Task: estimate the CCSD(T)//ωB97X-D3(BJ) result for the gas-phase ion-pair formation e⁻ + MgBr → Mg⁺ + Br⁻ + e⁻ (remark: not checked against measurements).
Answer: thermochemical threshold energy at 0 K 6.95 eV

Q: What does r2SCAN+rVV10 give for the reaction Zr(acac)3* + F* + Hacac(g) → Zr(acac)4* + HF(g) at a top Zr atom (originally bonded to already come out onto the surface, 6.4 Å from its site, and has 6 F) on fluorinated monoclinic ZrO2(-111), with 18.0 F per nm² (in a rebuilt form of the surface, 1.33 nm² cell) (remark: not checked against measurements; a state may be metastable; crowded by its periodic images; includes a rearrangement of the surface; the surface has many rebuilt forms, and lower ones may exist; the surface is metastable, as it has a lower form)?
A: The reaction energy of the ligand's uptake is 0.76 eV.

Q: What does r2SCAN meta-GGA give for tetragonal Ru2YGe2 in I4/mmm (r2SCAN lattice parameters and atomic positions)?
A: The mean Fermi velocity is 5.79 ×10⁵ m/s.

Task: estimate the RPBE result for Cu_3 on clean TiC(100) (no reaction with the surface) (remark: the same calculation in r2SCAN+rVV10 missed its lab check).
Answer: energy of the heaped or upright form less the flat-lying form -0.02 eV